First-principles data

AgPSr (P6<sub>3</sub>/mmc, no. 194), at a temperature of 600 K by DFT-r2SCAN => κ<sub>L</sub>,a 1.8 W/m·K, κ<sub>ph</sub> ∥ b 1.8 W/m·K, LTC along the c-axis 1.5 W/m·K
La4O4SeS2 (Amm2), at 300 K by DFT-r2SCAN => κ<sub>L</sub>,a 6.9 W/m·K, κ<sub>ph</sub> ∥ b 8.0 W/m·K, LTC along the c-axis 3.9 W/m·K
tetragonal BiBrO (P4/nmm, no. 129), at a temperature of 300 K by r²SCAN+rVV10 => lattice thermal conductivity 3.6 W/m·K, lattice thermal conductivity without isotope scattering 3.6 W/m·K, lattice thermal conductivity at a crystallite size of 100 nm 2.8 W/m·K, phonon thermal diffusivity D<sub>ph</sub> 2.0 mm²/s, heat capacity at constant volume (C<sub>v</sub>) 1.80 MJ/(m³ K), heat-capacity-weighted phonon–phonon linewidth in per cent of frequency 3.2
BiCl<sub>12</sub>Cs<sub>4</sub>Sb (I4<sub>1</sub>/amd, no. 141), at a temperature of 300 K by r²SCAN+rVV10 => lattice thermal conductivity 0.37 W/m·K, lattice thermal conductivity without isotope scattering 0.38 W/m·K, lattice thermal conductivity at a crystallite size of 100 nm 0.34 W/m·K, phonon thermal diffusivity D<sub>ph</sub> 0.29 mm²/s, heat capacity at constant volume (C<sub>v</sub>) 1.28 MJ/(m³ K), heat-capacity-weighted phonon–phonon linewidth in per cent of frequency 7.1
Na<sub>2</sub>O<sub>5</sub>Si<sub>2</sub> (P2<sub>1</sub>/c, no. 14), at a temperature of 300 K by DFT-r2SCAN => κ<sub>L</sub>,a 4.4 W/m·K, κ<sub>ph</sub> ∥ b 5.1 W/m·K, LTC along the c-axis 2.2 W/m·K
rock-salt MgO, at a temperature of 300 K by DFT-r2SCAN => lattice thermal conductivity 58 W/m·K, lattice thermal conductivity without isotope scattering 66 W/m·K, lattice thermal conductivity at a crystallite size of 100 nm 34 W/m·K, phonon thermal diffusivity D<sub>ph</sub> 18 mm²/s, heat capacity at constant volume (C<sub>v</sub>) 3.28 MJ/(m³ K), heat-capacity-weighted phonon–phonon linewidth in per cent of frequency 0.72 [experiment: thermal conductivity = 37.7 W/(m K) (298 K)]
N<sub>4</sub>P<sub>2</sub>Sn (Cmm2, no. 35), at a temperature of 300 K by DFT-r2SCAN => lattice thermal conductivity 13 W/m·K, lattice thermal conductivity without isotope scattering 13 W/m·K, lattice thermal conductivity at a crystallite size of 100 nm 4.3 W/m·K, phonon thermal diffusivity D<sub>ph</sub> 7.1 mm²/s, heat capacity at constant volume (C<sub>v</sub>) 1.80 MJ/(m³ K), heat-capacity-weighted phonon–phonon linewidth in per cent of frequency 0.67
AlO<sub>4</sub>W (C2/m, no. 12), at a temperature of 300 K by r²SCAN+U => κ<sub>L</sub>,a 25 W/m·K, κ<sub>ph</sub> ∥ b 44 W/m·K, LTC along the c-axis 27 W/m·K
CsYZnTe3 (Cmcm), at 300 K by r²SCAN+rVV10 => κ<sub>L</sub>,a 1.9 W/m·K, κ<sub>ph</sub> ∥ b 0.55 W/m·K, LTC along the c-axis 1.2 W/m·K
alpha-CuGaO<sub>2</sub>, at a temperature of 300 K by DFT-r2SCAN => κ<sub>L</sub>,a 23 W/m·K, κ<sub>ph</sub> ∥ b 23 W/m·K, LTC along the c-axis 43 W/m·K
BaCo<sub>3</sub>O<sub>14</sub>P<sub>4</sub> (P2<sub>1</sub>/c, no. 14), at a temperature of 300 K by r²SCAN+U => κ<sub>L</sub>,a 2.7 W/m·K, κ<sub>ph</sub> ∥ b 2.0 W/m·K, LTC along the c-axis 2.7 W/m·K
In<sub>2</sub>SeSn (I-42d, no. 122), at a temperature of 300 K by r²SCAN+rVV10 => κ<sub>L</sub>,a 4.0 W/m·K, κ<sub>ph</sub> ∥ b 4.0 W/m·K, LTC along the c-axis 3.7 W/m·K
LiN<sub>2</sub>U (I4<sub>1</sub>/amd, no. 141), at a temperature of 300 K by DFT-r2SCAN => lattice thermal conductivity 11 W/m·K, lattice thermal conductivity without isotope scattering 11 W/m·K, lattice thermal conductivity at a crystallite size of 100 nm 5.4 W/m·K, phonon thermal diffusivity D<sub>ph</sub> 4.2 mm²/s, heat capacity at constant volume (C<sub>v</sub>) 2.52 MJ/(m³ K), heat-capacity-weighted phonon–phonon linewidth in per cent of frequency 2.5
TiAuAl (F-43m), at 300 K by DFT-r2SCAN => lattice thermal conductivity 25 W/m·K, lattice thermal conductivity without isotope scattering 25 W/m·K, lattice thermal conductivity at a crystallite size of 100 nm 11 W/m·K, phonon thermal diffusivity D<sub>ph</sub> 12 mm²/s, heat capacity at constant volume (C<sub>v</sub>) 2.03 MJ/(m³ K), heat-capacity-weighted phonon–phonon linewidth in per cent of frequency 0.53
MnO<sub>8</sub>P<sub>2</sub>Sn (P2<sub>1</sub>/m, no. 11), at a temperature of 300 K by r²SCAN+U => κ<sub>L</sub>,a 5.6 W/m·K, κ<sub>ph</sub> ∥ b 5.7 W/m·K, LTC along the c-axis 4.5 W/m·K
Ag<sub>3</sub>Ca<sub>2</sub>O<sub>6</sub>Ru (C2/m, no. 12), at a temperature of 300 K by DFT-r2SCAN => lattice thermal conductivity 6.8 W/m·K, lattice thermal conductivity without isotope scattering 6.9 W/m·K, lattice thermal conductivity at a crystallite size of 100 nm 4.8 W/m·K, phonon thermal diffusivity D<sub>ph</sub> 3.0 mm²/s, heat capacity at constant volume (C<sub>v</sub>) 2.26 MJ/(m³ K), heat-capacity-weighted phonon–phonon linewidth in per cent of frequency 2.3
In2O3 (Pbca), at 600 K by DFT-r2SCAN => κ<sub>L</sub>,a 5.2 W/m·K, κ<sub>ph</sub> ∥ b 4.3 W/m·K, LTC along the c-axis 4.6 W/m·K
Pd<sub>4</sub>Sb<sub>4</sub>TiZr<sub>2</sub> (I-42m, no. 121), at a temperature of 300 K by DFT-r2SCAN => κ<sub>L</sub>,a 8.5 W/m·K, κ<sub>ph</sub> ∥ b 8.5 W/m·K, LTC along the c-axis 7.8 W/m·K
Ca2ZnAs2 (Cmc21), at 300 K by DFT-r2SCAN => κ<sub>L</sub>,a 3.4 W/m·K, κ<sub>ph</sub> ∥ b 1.6 W/m·K, LTC along the c-axis 2.3 W/m·K
wadeite-type O<sub>9</sub>Rb<sub>2</sub>Si<sub>3</sub>Sn, at a temperature of 600 K by DFT-r2SCAN => κ<sub>L</sub>,a 1.4 W/m·K, κ<sub>ph</sub> ∥ b 1.4 W/m·K, LTC along the c-axis 1.7 W/m·K
TlGdSe2 (R-3m, #166), T/K = 300 by r²SCAN+rVV10 => κ<sub>L</sub>,a 1.8 W/m·K, κ<sub>ph</sub> ∥ b 1.8 W/m·K, LTC along the c-axis 1.2 W/m·K [experiment: thermal conductivity = 1.3 W/(m K) (lattice part)]
Mn<sub>2</sub>NiO<sub>24</sub>P<sub>6</sub>Ti<sub>3</sub> (R3, no. 146), at a temperature of 600 K by r²SCAN+U => lattice thermal conductivity 1.7 W/m·K, lattice thermal conductivity without isotope scattering 1.7 W/m·K, lattice thermal conductivity at a crystallite size of 100 nm 1.6 W/m·K, phonon thermal diffusivity D<sub>ph</sub> 0.58 mm²/s, heat capacity at constant volume (C<sub>v</sub>) 2.91 MJ/(m³ K), heat-capacity-weighted phonon–phonon linewidth in per cent of frequency 6.9
Cu2NiO4 (C2/c), at 300 K by r²SCAN+U => lattice thermal conductivity 8.3 W/m·K, lattice thermal conductivity without isotope scattering 8.4 W/m·K, lattice thermal conductivity at a crystallite size of 100 nm 5.4 W/m·K, phonon thermal diffusivity D<sub>ph</sub> 2.6 mm²/s, heat capacity at constant volume (C<sub>v</sub>) 3.21 MJ/(m³ K), heat-capacity-weighted phonon–phonon linewidth in per cent of frequency 2.1
BiCa<sub>2</sub>SbZn (Cmc2<sub>1</sub>, no. 36), at a temperature of 300 K by r²SCAN+rVV10 => lattice thermal conductivity 1.2 W/m·K, lattice thermal conductivity without isotope scattering 1.2 W/m·K, lattice thermal conductivity at a crystallite size of 100 nm 0.89 W/m·K, phonon thermal diffusivity D<sub>ph</sub> 0.85 mm²/s, heat capacity at constant volume (C<sub>v</sub>) 1.41 MJ/(m³ K), heat-capacity-weighted phonon–phonon linewidth in per cent of frequency 3.4
CuCoAlO4 (P4122), at 600 K by r²SCAN+U => lattice thermal conductivity 12 W/m·K, lattice thermal conductivity without isotope scattering 12 W/m·K, lattice thermal conductivity at a crystallite size of 100 nm 7.2 W/m·K, phonon thermal diffusivity D<sub>ph</sub> 3.1 mm²/s, heat capacity at constant volume (C<sub>v</sub>) 3.88 MJ/(m³ K), heat-capacity-weighted phonon–phonon linewidth in per cent of frequency 1.7
GeN<sub>2</sub>Sr (C2/c, no. 15), at a temperature of 300 K by DFT-r2SCAN => κ<sub>L</sub>,a 4.1 W/m·K, κ<sub>ph</sub> ∥ b 4.0 W/m·K, LTC along the c-axis 2.2 W/m·K
AlGeSe (R-3m), at 300 K by r²SCAN+rVV10 => κ<sub>L</sub>,a 32 W/m·K, κ<sub>ph</sub> ∥ b 32 W/m·K, LTC along the c-axis 2.5 W/m·K
KSbSn (P6<sub>3</sub>mc, no. 186), at a temperature of 600 K by r²SCAN+rVV10 => lattice thermal conductivity 1.1 W/m·K, lattice thermal conductivity without isotope scattering 1.1 W/m·K, lattice thermal conductivity at a crystallite size of 100 nm 0.83 W/m·K, phonon thermal diffusivity D<sub>ph</sub> 0.93 mm²/s, heat capacity at constant volume (C<sub>v</sub>) 1.15 MJ/(m³ K), heat-capacity-weighted phonon–phonon linewidth in per cent of frequency 5.3
Cl<sub>4</sub>GdNa (P-1, no. 2), at a temperature of 300 K by r²SCAN+rVV10 => lattice thermal conductivity 0.82 W/m·K, lattice thermal conductivity without isotope scattering 0.83 W/m·K, lattice thermal conductivity at a crystallite size of 100 nm 0.73 W/m·K, phonon thermal diffusivity D<sub>ph</sub> 0.52 mm²/s, heat capacity at constant volume (C<sub>v</sub>) 1.59 MJ/(m³ K), heat-capacity-weighted phonon–phonon linewidth in per cent of frequency 6.4
Fe<sub>2</sub>Nd<sub>2</sub>O<sub>3</sub>Se<sub>2</sub> (I4/mmm, no. 139), at a temperature of 600 K by DFT-r2SCAN => κ<sub>L</sub>,a 2.6 W/m·K, κ<sub>ph</sub> ∥ b 2.6 W/m·K, LTC along the c-axis 0.66 W/m·K
Na<sub>6</sub>S<sub>4</sub>Zn (P6<sub>3</sub>mc, no. 186), at a temperature of 300 K by DFT-r2SCAN => lattice thermal conductivity 1.6 W/m·K, lattice thermal conductivity without isotope scattering 1.6 W/m·K, lattice thermal conductivity at a crystallite size of 100 nm 1.3 W/m·K, phonon thermal diffusivity D<sub>ph</sub> 0.87 mm²/s, heat capacity at constant volume (C<sub>v</sub>) 1.82 MJ/(m³ K), heat-capacity-weighted phonon–phonon linewidth in per cent of frequency 3.5
quartz-type BO<sub>4</sub>P (P3<sub>1</sub>21, no. 152), at a temperature of 600 K by DFT-r2SCAN => κ<sub>L</sub>,a 5.2 W/m·K, κ<sub>ph</sub> ∥ b 5.2 W/m·K, LTC along the c-axis 9.7 W/m·K